Calculated properties

* orthorhombic GaSc2P [Cmcm]: DFT-r2SCAN absorption cross section per particle volume (C_abs/V) for a small sphere immersed in water, 400 to 700 nm 16 μm²/μm³, absorption cross section per particle volume (C_abs/V) for a small sphere immersed in water, 700 to 1350 nm 6.5 μm²/μm³
* NiGa3 [Pnma]: DFT-r2SCAN absorption cross section per particle volume (C_abs/V) for a small sphere immersed in water, 400 to 700 nm 11 μm²/μm³, absorption cross section per particle volume (C_abs/V) for a small sphere immersed in water, 700 to 1350 nm 3.7 μm²/μm³
* HoNiGe2 [Cmcm]: DFT-r2SCAN absorption cross section per particle volume (C_abs/V) for a small sphere immersed in water, 400 to 700 nm 15 μm²/μm³, absorption cross section per particle volume (C_abs/V) for a small sphere immersed in water, 700 to 1350 nm 6.8 μm²/μm³
* monoclinic Sn4Cu2La3 [C2/m]: DFT-r2SCAN absorption cross section per particle volume (C_abs/V) for a small sphere immersed in water, 400 to 700 nm 15 μm²/μm³, absorption cross section per particle volume (C_abs/V) for a small sphere immersed in water, 700 to 1350 nm 5.1 μm²/μm³
* monoclinic PtCo2Se6 [C2/m]: r2SCAN+rVV10 absorption cross section per particle volume (C_abs/V) for a small sphere immersed in water, 400 to 700 nm 15 μm²/μm³, absorption cross section per particle volume (C_abs/V) for a small sphere immersed in water, 700 to 1350 nm 6.8 μm²/μm³
* Sr2MgPt3Sn4 [P-4m2]: DFT-r2SCAN absorption cross section per particle volume (C_abs/V) for a small sphere immersed in water, 400 to 700 nm 27 μm²/μm³, absorption cross section per particle volume (C_abs/V) for a small sphere immersed in water, 700 to 1350 nm 7.2 μm²/μm³
* hexagonal Ag3Pd2Y [P6/mmm]: DFT-r2SCAN absorption cross section per particle volume (C_abs/V) for a small sphere immersed in water, 400 to 700 nm 23 μm²/μm³, absorption cross section per particle volume (C_abs/V) for a small sphere immersed in water, 700 to 1350 nm 5.4 μm²/μm³
* V2AlN [P63/mmc]: DFT-r2SCAN absorption cross section per particle volume (C_abs/V) for a small sphere immersed in water, 400 to 700 nm 12 μm²/μm³, absorption cross section per particle volume (C_abs/V) for a small sphere immersed in water, 700 to 1350 nm 5.2 μm²/μm³
* rhombohedral IrNi2Ba2 [R-3m]: r2SCAN+rVV10 absorption cross section per particle volume (C_abs/V) for a small sphere immersed in water, 400 to 700 nm 19 μm²/μm³, absorption cross section per particle volume (C_abs/V) for a small sphere immersed in water, 700 to 1350 nm 7.0 μm²/μm³
* cubic Zn23Er6 [Fm-3m]: DFT-r2SCAN absorption cross section per particle volume (C_abs/V) for a small sphere immersed in water, 400 to 700 nm 12 μm²/μm³, absorption cross section per particle volume (C_abs/V) for a small sphere immersed in water, 700 to 1350 nm 3.6 μm²/μm³
* tetragonal AlGa4Ag3Ca2 [P-4m2]: DFT-r2SCAN absorption cross section per particle volume (C_abs/V) for a small sphere immersed in water, 400 to 700 nm 23 μm²/μm³, absorption cross section per particle volume (C_abs/V) for a small sphere immersed in water, 700 to 1350 nm 4.4 μm²/μm³
* cubic Rh7Ni [Fm-3m]: DFT-r2SCAN absorption cross section per particle volume (C_abs/V) for a small sphere immersed in water, 400 to 700 nm 7.2 μm²/μm³, absorption cross section per particle volume (C_abs/V) for a small sphere immersed in water, 700 to 1350 nm 1.6 μm²/μm³
* Sc4CO [Imma]: DFT-r2SCAN absorption cross section per particle volume (C_abs/V) for a small sphere immersed in water, 400 to 700 nm 24 μm²/μm³, absorption cross section per particle volume (C_abs/V) for a small sphere immersed in water, 700 to 1350 nm 8.6 μm²/μm³
* tetragonal AgCuBaGe2 [I-4m2]: DFT-r2SCAN absorption cross section per particle volume (C_abs/V) for a small sphere immersed in water, 400 to 700 nm 18 μm²/μm³, absorption cross section per particle volume (C_abs/V) for a small sphere immersed in water, 700 to 1350 nm 11 μm²/μm³
* monoclinic Y2GeSi [P2_1/m]: DFT-r2SCAN absorption cross section per particle volume (C_abs/V) for a small sphere immersed in water, 400 to 700 nm 12 μm²/μm³, absorption cross section per particle volume (C_abs/V) for a small sphere immersed in water, 700 to 1350 nm 7.5 μm²/μm³
* orthorhombic Al6YLa5 [Immm]: DFT-r2SCAN absorption cross section per particle volume (C_abs/V) for a small sphere immersed in water, 400 to 700 nm 13 μm²/μm³, absorption cross section per particle volume (C_abs/V) for a small sphere immersed in water, 700 to 1350 nm 3.1 μm²/μm³